{"formula": "InF₃(011̄2) surface", "case": "ligand transfer F* + Si(CH3)3(NMe2) → NMe2* + SiF(CH3)3, which hands NMe2 to a top In atom (originally bonded to 6 F), simulation cell with a 1.17 nm² cross-section parallel to the surface", "xc": "r²SCAN+rVV10", "TS Bader partial charge on the reacting In atom [e]": 2.12, "TS Bader partial charge on the reacting F atom [e]": -0.83, "TS Bader partial charge on the reacting Si atom [e]": 2.97, "TS Bader partial charge on the reacting N atom [e]": -1.28}
{"formula": "acetic acid adsorbed on bare tetragonal W2N(001), of the β-Mo2N type", "case": "coverage 0.68 per nm², intact", "xc": "r²SCAN+rVV10", "remark": "this method missed its lab check; the surface is metastable, as it has a lower form; at best metastable, as a reacted form is lower in r2SCAN+rVV10", "adsorption energy (negative if bound) [eV]": -2.60}